Computed values

Q: What does DFT-LDA give for a slab cut parallel to the (100) plane of indium bismuthide (InBi) (≈10 Å thick, Bi → As substitution at the outermost Bi sites)?
A: The density of states within about 0.2 eV of the Fermi level is 0.304 states/eV per atom.

Task: estimate the AM05 result for the (10-10) surface plane of magnesium stannide (Mg2Sn) (P-62m) (19.4-Å-thick slab).
Answer: density of states within about 0.2 eV of the Fermi level 0.423 states/eV per atom

Task: estimate the DFT-LDA result for the (100) surface plane of β-tin-type indium antimonide (I-4m2) (8.7-Å-thick slab).
Answer: density of states within about 0.2 eV of the Fermi level 0.394 states/eV per atom

Task: estimate the r²SCAN result for the (100) surface of La3Sc (Imm2) (7.2 Å film).
Answer: density of states within about 0.2 eV of the Fermi level 1.511 states/eV per atom

Q: What does WC give for HfTaNbC3 (Imm2)?
A: The density of states within about 0.2 eV of the Fermi level is 0.295 states/eV per atom.

Q: What does GGA-PBEsol give for the (001) surface plane of PdNi2 (C2/c) (10.5-Å-thick slab)?
A: The density of states within about 0.2 eV of the Fermi level is 1.683 states/eV per atom, the spin polarisation near the Fermi level is -79.43 % and the largest spin moment on one atom is 0.775 μB.

Task: estimate the r²SCAN result for the (100) surface plane of TiNbO4 (Cmmm) (13.2-Å-thick slab).
Answer: density of states within about 0.2 eV of the Fermi level 0.448 states/eV per atom

Task: estimate the r²SCAN result for the (100) surface of BaPtSi3 (I4mm) (4.4 Å film).
Answer: density of states within about 0.2 eV of the Fermi level 0.476 states/eV per atom